Computed values

tetragonal V2Ru3Zn intermetallic [P4/mmm, tetragonal], -1.6% strain applied along the [001] axis by HSE -> E_strain 3.204 meV atom⁻¹, uniaxial stress σ (positive in tension) -4.753 GPa
tetragonal GeSi3 [P-4m2, tetragonal], +1.6% strain applied along the [100] axis by r2SCAN-L -> E_strain 2.819 meV atom⁻¹, uniaxial stress σ (positive in tension) 2.579 GPa
rhombohedral GaAl2BP4 [R3m, rhombohedral], under biaxial strain of +1.2% in the (0001) plane by r2SCAN+rVV10 -> calculated E_gap 1.1 eV
tetragonal lithium aluminum hydride Li2AlH5 [P4/mmm, tetragonal] by HSE -> ρ 0.954 g/cm3, average distance from each atom to its closest neighbor 1.862 Å, unit-cell parameter a 4.974 Å, lattice parameter c 3.229 Å, Li-site bond length averaged over the 10 nearest neighbours 2.408 Å
B3N2P [I-4m2], at 10 GPa by GFN1-xTB (tight binding) -> calculated smallest direct gap 4.022 eV
GaAlP2 [R3m], +1.5% biaxial strain in the (0001) plane by GGA-PBEsol -> E_strain 5.251 meV atom⁻¹, average of the two in-plane principal stresses (tension taken as positive) 2.728 GPa
rhombohedral Hg5S3SeTe [R3m, rhombohedral] by r²SCAN -> lowest zone-center optical phonon frequency (negative if imaginary) 13.87 cm-1
trigonal Mg2Cd4SeTe5 [P3m1, trigonal] by r²SCAN -> unit-cell parameter a 4.569 Å, lattice parameter c 22.29 Å, ρ 5.008 g/cm3, average distance from each atom to its closest neighbor 2.764 Å